optB88-vdW gives ordered Hf0.5Ti0.5Al [P4/mmm] (+4.5% shear strain between [001] and [110]) a lowest q = 0 optical phonon frequency ν_opt (minus sign if imaginary) of 192.6 cm-1.

r2SCAN gives YAl3O6 [R3] (+2.25% uniaxial strain along [0001]) (remark: without LO-TO splitting) a highest Γ-point phonon frequency of 755 cm-1.

PET-OMat-S (machine-learned potential) gives Hf3PtZn2 [P-3m1] (remark: without LO-TO splitting) a highest Γ-point phonon frequency of 192 cm-1.

r2SCAN gives WB2 [Pmmn] (remark: without LO-TO splitting) a highest Γ-point phonon frequency of 787 cm-1.

rVV10 gives Zr2SSeTe2 [P3m1] a density of states within about 0.2 eV of the Fermi energy of 0.218 states/eV per atom.

PBEsol predicts that Ca2AgAu5Ga4 [Immm] has a bulk elastic modulus of 95 GPa.

rVV10 predicts that AgAuS2 [C2/m] has a Debye temperature derived from elastic moduli of 159.2 K.

PBEsol predicts that ZnGa2SiN4 [I-42m] has a formation energy per atom of -0.74 eV/atom.